Simulation summary

Task: estimate the r2SCAN+rVV10 result for the Mo(110)/w-Al₀.₆₇Sc₀.₃₃N(0001)/Mo(110) capacitor in short circuit (8 cation planes thick, ordered alloy with zigzag chains of the rarer cation, at -2% biaxial strain, bcc Mo strained to fit the film, abrupt single-domain model, planes counted from the interface that the polarization points away from) (remark: not checked against measurements; the electrode is strained by up to 6.3%).
Answer: mean cation Bader charge in cation plane 7 2.22 e and mean cation Bader charge in cation plane 8 2.02 e

Q: What does rev-vdW-DF2 give for an ordered monolayer of the carboxylic acid C8H8O2 (R-COOH → RCOO* + H*, R = benzyl, H* on a surface anion) on bare m-WO₃(001) surface (1.84 molecules per nm², 1 per cell) (remark: not checked against measurements; protons moved, so the layer isn't quite the equation's product)?
A: The reaction energy per molecule (from the uncoated surface and the gas, negative if favourable) is -1.57 eV and the reaction energy per area (from the uncoated surface and the gas, negative if favourable) is -2.9 eV/nm².

Q: What does transition-state theory on RPBE with PBEsol's prefactor give for Pt/Ir(110) (single adatom) (remark: the same calculation in r2SCAN+rVV10 missed its lab check on barriers; the prefactor is assumed, and may be tenfold off)?
A: The rate per path of exchange with a surface atom (25 °C) is 6.2e-08 s⁻¹, the rate per path of exchange with a surface atom (100 °C) is 0.00049 s⁻¹, the rate per path of exchange with a surface atom (250 °C) is 13 s⁻¹ and the rate per path of exchange with a surface atom (400 °C) is 3900 s⁻¹.

Q: What does r2SCAN on HSE06 geometries give for In_Hf in ferroelectric orthorhombic hafnia (charge 0, spin 1/2, about C1 symmetry, nucleus: Hf with 7 O at 2.04 to 2.22 Å, 2.04 Å from the atom with the most spin) (remark: a lower, rearranged state exists; the electron may be partly the host's own)?
A: The net spin on the atom (in its Voronoi cell) is -0.016 electrons.